Calculations on the cyclic adsorbate cyclo[C(CHCH₂)CHCHCHCH] on an Ir(111) slab with rev-vdW-DF2 yield a minimum adsorbate–surface C–Ir distance of 2.12 Å and a longest C-C bond length in the adsorbate of 1.50 Å.